Computed values

Formula	Case	Functional	Remark	Result
S vacancy with 2 F atoms added near the interface between amorphous Al2O3 and monolayer MoS2	1.5 Å into the monolayer MoS2 from interface 1	TASK	one site in one model; includes a wider rearrangement of the stack; its depth differs with its charge; the same calculation in HSE06 missed its lab check	transition level above valence band of monolayer MoS2 (0/-1) 1.41 eV
interstitial O near the interface of amorphous HfO2 on monolayer MoS2	0.4 Å into the monolayer MoS2 from interface 1, bonded to 3 Hf at charge +1, bonded to 3 Hf at charge -2	r²SCAN+rVV10	one site in one model; a metastable level in HSE06; the glass itself may hold the carrier; its depth differs with its charge; the same calculation in HSE06 missed its lab check	transition level above valence band of monolayer MoS2 (-1/-2) 0.42 eV